## Al$_4$ZnCdO$_8$ (F$\bar{4}$3m), +4.5% uniaxial strain along [110], other dimensions held
LDA results
calculated electronic band gap: 2.7 eV

## Pb2SnNb3O9 (P-3m1), -0.8% biaxial strain in the (0001) plane
PBEsol results
electronic density of states near the Fermi level (within about 0.4 eV): 0.357 states/eV per atom
strain energy per atom: 0.275 meV per atom
average in-plane stress (tensile positive): -0.390 GPa